r2SCAN+rVV10 gives a free-standing (0001) film of 4 cation layers cut from hexagonal (P-3m1) La2O3 (2×2 slab with HF adsorbed on both sides, 3 per 53 Å² on each, indexed to a 3.9 × 3.9 × 6.1 Å cell) (remark: not checked against measurements; the film left that phase as it relaxed, and what it became depends on the search; the phase may yet survive in DFT) a mean F–cation separation for F bonded to 3 cations in the interior of the film of 2.61 Å, a film-interior average Bader charge of fluorine bonded to 3 cations of -0.84 e, a mean F–cation separation for F bonded to 5 cations in the interior of the film of 2.77 Å, a film-interior average Bader charge of fluorine bonded to 5 cations of -0.84 e, a mean bond length of OH bound to 4 cations (inside the film) of 2.70 Å and a mean Bader charge of OH bound to 4 cations (inside the film) of -0.78 e.